Compound  Case  Functional  Remark  abs(E_vac(top face) − E_vac(bottom face)) [eV]
unsupported w-ZnO(11-20) film (P6_3mc, 10 cation layers)  29 Å² surface cell, 4 H₂O added to each of the top and bottom faces  r2SCAN on r2SCAN+rVV10 geometries  not checked against measurements; some molecules are loosely bound and turn easily; sensitive to the arrangement of H  0.00
freestanding (011)-oriented antipolar Pbca ZrO₂ thin film with a thickness of 8 cation layers  orientation given for a 10.1 × 5.3 × 5.1 Å bulk cell, each surface carrying 6 adsorbed H₂O per 74 Å²  r2SCAN on r2SCAN+rVV10 geometries  not checked against measurements; sensitive to the arrangement of H  0.01